Formula; Symmetry; Case; Method; Remark; Result
ordered Mg₀.₅Cd₀.₅SiAs₂; I4̄, no. 82; Sm_Cd; r2SCAN with HSE06 band edges; -; "unpaired electrons outside 4f shells (charge +1) 0.00; unpaired electrons outside 4f shells (charge 0) 1; unpaired electrons outside 4f shells (charge -1) 0.00"
LaTmO3; Pnma; Mg on Tm's site; r2SCAN with HSE06 band edges; -; "unpaired electrons outside 4f shells (charge +1) 0.00; unpaired electrons outside 4f shells (charge 0) 1; unpaired electrons outside 4f shells (charge -1) 0.00"
forsterite (Mg2SiO4); Pnma; Pr on Mg's site, site 4c at 0.22 0.25 0.49; r2SCAN with HSE06 band edges; further charges may be stable; "unpaired electrons outside 4f shells (charge +1) 0.00; unpaired electrons outside 4f shells (charge 0) 1"
Ga2SiS; I-42d; Gd on Ga's site; r2SCAN with HSE06 band edges; further charges may be stable; "unpaired electrons outside 4f shells (charge +2) 0.00; unpaired electrons outside 4f shells (charge 0) 0.00; unpaired electrons outside 4f shells (charge -1) 1"
RbDyO₂; R3̄m, no. 166; Mn_Dy; r2SCAN with HSE06 band edges; -; "unpaired electrons outside 4f shells (charge +2) 2; unpaired electrons outside 4f shells (charge +1) 3; unpaired electrons outside 4f shells (charge 0) 4; unpaired electrons outside 4f shells (charge -1) 5"
HoCuS₂; Pnma, No. 62; Ho-on-Cu antisite; r2SCAN with HSE06 band edges; -; "unpaired electrons outside 4f shells (charge +2) 0.00; unpaired electrons outside 4f shells (charge +1) 1"
TlNdS₂; R3̄m, No. 166; substitutional Co on the Nd site; r2SCAN+rVV10 with HSE06 band edges; further charges may be stable; "unpaired electrons outside 4f shells (charge -1) 3; unpaired electrons outside 4f shells (charge -2) 2"
wollastonite (monocalcium silicate); P1̄, no. 2; Er_Ca, 2i position, fractional coordinates 0.03, 0.25, 0.01; r2SCAN with HSE06 band edges; -; "unpaired electrons outside 4f shells (charge +1) 0.00; unpaired electrons outside 4f shells (charge 0) 1; unpaired electrons outside 4f shells (charge -1) 0.00"
strontium magnesium tetrafluoride; Cmc2₁, no. 36; Sm_Sr; r2SCAN with HSE06 band edges; further charges may be stable; "unpaired electrons outside 4f shells (charge +1) 0.00; unpaired electrons outside 4f shells (charge 0) 1"
ordered Mg₀.₅Hg₀.₅O; R3̄m, no. 166; Gd_Hg; r2SCAN with HSE06 band edges; further charges may be stable; "unpaired electrons outside 4f shells (charge +1) 0.00; unpaired electrons outside 4f shells (charge 0) 1"
PrBO3; Pnma; Tm on Pr's site; r2SCAN with HSE06 band edges; -; "unpaired electrons outside 4f shells (charge +1) 1; unpaired electrons outside 4f shells (charge 0) 0.00"
strontium selenite; P2₁/m, no. 11; Er_Sr; r2SCAN with HSE06 band edges; -; "unpaired electrons outside 4f shells (charge +1) 0.00; unpaired electrons outside 4f shells (charge 0) 1; unpaired electrons outside 4f shells (charge -1) 0.00"
CsHoCdTe₃; Cmcm, no. 63; Zr_Ho; r2SCAN+rVV10 with HSE06 band edges; -; "unpaired electrons outside 4f shells (charge +1) 0.00; unpaired electrons outside 4f shells (charge 0) 1; unpaired electrons outside 4f shells (charge -1) 2"
zinc-blende magnesium telluride; -; Pr_Mg; r2SCAN+rVV10 with HSE06 band edges; further charges may be stable; "unpaired electrons outside 4f shells (charge +1) 0.00; unpaired electrons outside 4f shells (charge 0) 1"
DyPSe₃S; P1̄, no. 2; Mg_Dy; r2SCAN+rVV10 with HSE06 band edges; further charges may be stable; "unpaired electrons outside 4f shells (charge 0) 1; unpaired electrons outside 4f shells (charge -1) 0.00"
BaMo₄O₈(PO₄)₂; I4̄2m, no. 121; Pr_Ba; r2SCAN with HSE06 band edges; further charges may be stable; "unpaired electrons outside 4f shells (charge +1) 0.00; unpaired electrons outside 4f shells (charge 0) 1"